1. TiGeSi2O8 [Imm2]: DFT (r2SCAN) enthalpy of formation -2.70 eV atom⁻¹
2. Ag4SrAsSb [R3m]: PET-OMAD-S (machine-learned potential) enthalpy of formation -0.31 eV atom⁻¹
3. Ta2CoNiSi2 [R3m]: DFT (PBE) (remark: doubtful: it includes the strain energy of another functional's geometry) enthalpy of formation -0.46 eV atom⁻¹
4. intermetallic LaInGa [P-6m2]: DFT (PBEsol) enthalpy of formation -0.59 eV atom⁻¹
5. SiGe [Pmc2_1]: AM05 enthalpy of formation 0.02 eV atom⁻¹
6. Pb2SnSe3 [Cmmm]: DFT (LDA) (remark: doubtful: it includes the strain energy of another functional's geometry) enthalpy of formation -0.48 eV atom⁻¹
7. InGaAl2N4 [P3m1]: MACE-MPA-0 (machine-learned potential) enthalpy of formation -0.79 eV atom⁻¹
8. GeSi2O6 [C2]: rev-vdW-DF2 (remark: doubtful: it includes the strain energy of another functional's geometry) enthalpy of formation -2.52 eV atom⁻¹
9. intermetallic Nb2Cu [P4/mmm]: SevenNet-l3i5 (machine-learned potential) (remark: doubtful: it relaxed to a cell whose proportions differ from the given one's by over 8%) enthalpy of formation 0.56 eV atom⁻¹
10. Hf2TaNbC4 [I4/mmm]: MS2 (remark: doubtful: it includes the strain energy of another functional's geometry) enthalpy of formation -0.80 eV atom⁻¹
11. Ge9Si2C5 [Pm]: PET-MAD-S 1.6 (machine-learned potential) enthalpy of formation 0.64 eV atom⁻¹
12. AlB5N3Sb3 [C2]: PET-MAD-S 1.6+D3(BJ) (machine-learned potential) enthalpy of formation 0.13 eV atom⁻¹
13. praseodymium iron sulfide (PrFeS3) [Pm-3m]: DFT (PBEsol) enthalpy of formation -1.01 eV atom⁻¹
14. niobium titanium oxide (NbTi3O8) [Cm]: DFT (PBE) (remark: doubtful: it includes the strain energy of another functional's geometry) enthalpy of formation -2.89 eV atom⁻¹
15. half-Heusler PtTiGe: DFT (PBE) enthalpy of formation -0.83 eV atom⁻¹
16. bismuth ruthenium aluminum oxide (Bi2RuAlO6) [P4/mmm]: DFT (PBE) enthalpy of formation -1.35 eV atom⁻¹